Calculated properties

* N adatom on Cu(110): PBEsol (remark: not checked against measurements) adatom binding energy relative to the free atom (negative = bound) -4.717 eV
* isolated Ru adatom on a pseudomorphic Ag monolayer on Mo(110): RPBE (remark: the same calculation in r2SCAN+rVV10 missed its lab check on metal adatoms; the clean slab's structure differs between functionals; the added element's arrangement is assumed) adatom binding energy relative to the free atom (negative = bound) -2.331 eV
* isolated Ru adatom on Ru(0001) with 0.25 ML of Ta substituted into the surface layer: r²SCAN+rVV10 (remark: this method missed its lab check on metal adatoms; functionals disagree on its spin; the added element's arrangement is assumed) adatom binding energy relative to the free atom (negative = bound) -5.568 eV
* single adatom of Ru on W(110) with one quarter of its top-layer sites taken by Mn: r²SCAN+rVV10 (remark: this method missed its lab check on metal adatoms; the added element's arrangement is assumed) adatom binding energy relative to the free atom (negative = bound) -6.638 eV
* a single Cu adatom on Ta(100): RPBE (remark: the same calculation in r2SCAN+rVV10 missed its lab check on metal adatoms) adatom binding energy relative to the free atom (negative = bound) -3.141 eV